With SevenNet-0 (machine-learned potential), we obtain for Pd5Ni2 (I4/mmm) a single-crystal elastic constant C44 of 93.96 GPa, a Poisson's ratio (Voigt–Reuss–Hill average) of 0.370, a vL (polycrystal) of 4.751 km s⁻¹, a speed of sound (shear waves, polycrystal) of 2.157 km s⁻¹ and a Debye temperature (elastic) of 299.3 K.
With PET-OMat-S (machine-learned potential), we obtain for Ti4AuZn (P4/mmm) a single-crystal elastic constant C44 of 88.79 GPa, a Poisson's ratio (Voigt–Reuss–Hill average) of 0.298, a vL (polycrystal) of 4.968 km s⁻¹, a speed of sound (shear waves, polycrystal) of 2.664 km s⁻¹ and a Debye temperature (elastic) of 346.2 K.